Simulation summary

Within r2SCAN+rVV10, orthorhombic TaAu₂ (Cmcm) is found to have a spin polarisation of the current, negative for the minority spin of 0.00 %, a root-mean-square Fermi velocity of 5.14 10⁵ m/s, a lowest plasma frequency of any direction of 2.39 eV, a resistivity times mean free path of 17.3 10⁻¹⁶ Ω m², a resistivity times mean free path, along the best axis of 8.0 10⁻¹⁶ Ω m² and a resistivity times mean free path, along the worst axis of 42.4 10⁻¹⁶ Ω m².
In3Sn3Sb2 (P-4m2) was studied in DFT (r2SCAN), where its spin polarisation of the current, negative for the minority spin equals 0.00 %, its lowest plasma frequency of any direction equals 1.63 eV, its highest plasma frequency of any direction equals 2.89 eV, its resistivity times mean free path equals 55.7 10⁻¹⁶ Ω m², its resistivity times mean free path, along the best axis equals 42.3 10⁻¹⁶ Ω m² and its resistivity times mean free path, along the worst axis equals 152.1 10⁻¹⁶ Ω m².